Q: What does DFT-r2SCAN give for Ca replacing Ga in 2H-gallium(III) phosphide (1 in every 18 substituted) (remark: doubtful)?
A: The net spin moment of the cell is 0.500 μB and the largest spin moment on one atom is 0.058 μB.

Task: estimate the DFT-r2SCAN result for Pb substituting for In in InBiO2 (R-3m) (1 in 7).
Answer: lattice constant a 3.385 Å, lattice constant c 20.71 Å, mean distance from the doped site to its 6 nearest neighbours 2.468 Å and change in volume per atom 1.919 %

Q: What does DFT-r2SCAN give for UPt(11-20) surface (R-3m, No. 166) (thickness t = 8.5 Å) (remark: doubtful: the cell isn't fully relaxed)?
A: The net magnetic moment is 1.40 μB/atom.

Q: What does r2SCAN+rVV10 give for LaIr<sub>2</sub>Ga<sub>2</sub>(100) surface (P4/nmm, No. 129) (thickness t = 8.5 Å)?
A: The work function is 4.03 eV.

Q: What does DFT-r2SCAN give for In replacing Hg in FrLiHgS<sub>2</sub> (I-4m2, No. 119) (11.1% In doping)?
A: The lattice constant a is 4.323 Å, the lattice constant c is 14.49 Å, the mean distance from the doped site to its 4 nearest neighbours is 2.479 Å and the change in volume per atom is 1.249 %.

Q: What does PET-OMat-S (machine-learned potential) give for TaRh<sub>8</sub> (I4/mmm, No. 139) (remark: without LO-TO splitting)?
A: The highest zone-center phonon frequency is 216 cm-1.

Task: estimate the optB88-vdW result for GaAl3As4 (I-42m).
Answer: calculated widest gap near the Fermi level 1.488 eV and calculated gap between filled and empty levels 1.488 eV
Measurements on Ga0.25Al0.75As (alloy, F-43m) find a band gap of 2.0 eV (300 K, indirect, Schottky barrier photoresponse).

Q: What does DFT-HSE06 give for a neutral vacancy on the O sublattice (5-fold site) in NaSr<sub>2</sub>Ta<sub>3</sub>O<sub>9</sub> (P-3m1, No. 164) (cell size N<sub>atoms</sub> = 30)?
A: The density of states within about 0.4 eV of the Fermi level is 0.238 states/eV per atom.

Q: What does DFT-HSE06 give for W replacing In in Nb<sub>3</sub>In (Pm-3n, No. 223) (1 in every 8 substituted)?
A: The substitution energy is -0.61 eV.

Task: estimate the DFT (LDA) result for GaAl<sub>2</sub>PSb<sub>2</sub>(100) surface (Imm2, No. 44) (thickness t = 4.2 Å).
Answer: electron affinity 3.93 eV

Q: What does DFT-PBEsol give for HgMoNi<sub>2</sub> (P4/mmm, No. 123)?
A: The volume is 13.8 Å³/atom.

Q: What does DD-RSH-CAM give for a neutral Rb vacancy in Rb2NiF4 (I4/mmm) (28-atom cell) (remark: doubtful: the run may have ended in a false, metastable or unconverged electronic or spin state)?
A: The calculated widest gap near the Fermi level is 3.832 eV, the calculated gap between filled and empty levels is 3.832 eV and the largest spin moment on one atom is 1.863 μB.